Calculated properties

the reaction Ru(dmpd)* + H* → Ru* + Hdmpd* on Ru(0001), Hdmpd: 2,4-dimethyl-1,3-pentadiene, dmpd: 2,4-dimethylpentadienyl by harmonic transition-state theory on optB88-vdW//rev-vdW-DF2 (remark: the same calculation in rev-vdW-DF2 missed its lab check on barriers; the saddle is only one stage's, and another may be higher; DFT didn't follow the whole path) -> log10 of the forward reaction rate per site in s⁻¹ at unit coverages and 200 °C -1.3, log10 of the forward reaction rate per site in s⁻¹ at unit coverages and 300 °C 1.1, log10 of the forward reaction rate per site in s⁻¹ at unit coverages and 400 °C 2.8, base-10 logarithm of the per-site reverse rate constant in s⁻¹ at 300 °C and unit coverages 3.7